DFT results

MgS₂O₆F₂ in P3̄, no. 147, conduction electrons; r2SCAN + SOC; thermoelectric power at 900 K and a carrier density of 1e+18 cm⁻³: -572 uV/K; thermoelectric power at 900 K and a carrier density of 1e+19 cm⁻³: -374 uV/K; thermoelectric power at 900 K and a carrier density of 1e+20 cm⁻³: -187 uV/K
beta-YF3-type SmF₃, holes; hybrid DFT (HSE06) (remark: The holes are so heavy that they may hop rather than move in bands, which the calculation assumes); thermoelectric power at 600 K and a carrier density of 1e+18 cm⁻³: 900 uV/K; thermoelectric power at 600 K and a carrier density of 1e+19 cm⁻³: 702 uV/K; thermoelectric power at 600 K and a carrier density of 1e+20 cm⁻³: 503 uV/K; thermoelectric power at 600 K and a carrier density of 1e+21 cm⁻³: 306 uV/K
SrRu₂O₆ in P3̄1m, no. 162, for T = 300 K; DFT (r2SCAN); median speed of heat-carrying phonons along the lowest-κ direction: 1.6 km s⁻¹; median lifetime of phonons carrying heat along the worst-conducting direction: 11 ps
NaVO₂F₂ in P2₁, no. 4, holes; r2SCAN + SOC; thermoelectric power at 600 K and a carrier density of 1e+18 cm⁻³: 799 uV/K; thermoelectric power at 600 K and a carrier density of 1e+19 cm⁻³: 600 uV/K; thermoelectric power at 600 K and a carrier density of 1e+20 cm⁻³: 402 uV/K; thermoelectric power at 600 K and a carrier density of 1e+21 cm⁻³: 199 uV/K
CaGa2As2O7 in R32; DFT (r2SCAN); F_vib including zero-point energy at 50 K: 66 meV atom⁻¹; F_vib including zero-point energy at 100 K: 63 meV atom⁻¹; F_vib including zero-point energy at 200 K: 52 meV atom⁻¹; F_vib including zero-point energy at 298 K: 33 meV atom⁻¹; F_vib including zero-point energy at 600 K: -62 meV atom⁻¹; F_vib including zero-point energy at 1000 K: -243 meV atom⁻¹
PtSnSe₄ in P2/m, no. 10, for T = 600 K; r2SCAN+rVV10; lattice thermal conductivity along the a axis within a single 100 nm grain: 6.0 W/mK; phonon thermal conductivity in the b direction inside one 100 nm grain: 7.1 W/mK; κ_L ∥ c (within one 100 nm grain): 0.46 W/mK
α-quartz GeO₂, for T = 300 K; DFT (r2SCAN); phonon frequency below which 50% of the heat is carried: 60 cm⁻¹; phonon frequency below which 90% of the heat is carried: 181 cm⁻¹
NiRhAsO₆ in P3̄1c, no. 163; r2SCAN+U; F_vib including zero-point energy at 50 K: 75 meV atom⁻¹; F_vib including zero-point energy at 100 K: 74 meV atom⁻¹; F_vib including zero-point energy at 200 K: 68 meV atom⁻¹; F_vib including zero-point energy at 298 K: 55 meV atom⁻¹; F_vib including zero-point energy at 600 K: -19 meV atom⁻¹; F_vib including zero-point energy at 1000 K: -172 meV atom⁻¹
Ca12Be17O29 in F-43m, at 600 K; DFT (r2SCAN); phonon frequency below which 50% of the heat is carried: 77 cm⁻¹; phonon frequency below which 90% of the heat is carried: 149 cm⁻¹
GaSbS₃ in Pnma, no. 62; r2SCAN+rVV10 and r2SCAN; strongest IR peak position: 113 cm⁻¹; intensity of the strongest infrared line: 943 km/mol; total infrared absorption intensity: 2393 km/mol; max. polar LO freq.: 411 cm⁻¹
RbFe₂F₆ in Pnma, no. 62; r2SCAN+U; one-dimensional rms displacement of Rb atoms at 298 K: 0.164 angstrom; one-dimensional rms displacement of Fe atoms at 298 K: 0.093 angstrom; one-dimensional rms displacement of F atoms at 298 K: 0.130 angstrom
monoclinic MnV₂O₆, for T = 300 K; r2SCAN+U; lattice thermal conductivity along the a axis within a single 100 nm grain: 2.7 W/mK; phonon thermal conductivity in the b direction inside one 100 nm grain: 5.7 W/mK; κ_L ∥ c (within one 100 nm grain): 2.7 W/mK